crystal	system	theory	remark	minimum bond distance r_min(Al–H) [Å]	maximum bond distance r_max(Al–H) [Å]	d(Al–N) [Å]	smallest r(Al–Cu) to a substrate atom [Å]	length of the longest bond from aluminum to surface copper [Å]	height above the topmost non-hydrogen atom of the adsorbate-free surface [Å]
pristine copper (111) substrate	Al atom (bonded to 3 H and N, and to 3 Cu of the surface) of intact adsorbed AlH3(NMe3), coverage 1.14 per nm²	r2SCAN+rVV10	at best metastable, as a reacted form is lower	1.59	1.78	2.07	2.46	2.74	2.1